Within AM05, Zn2KCsSbP (C2/m, no. 12) (remark: doubtful: it includes the strain energy of another functional's geometry) is found to have a ΔE_mix vs. P-3m1 CsKZn2Sb2 and P-3m1 CsKZn2P2 of 19.32 meV/atom.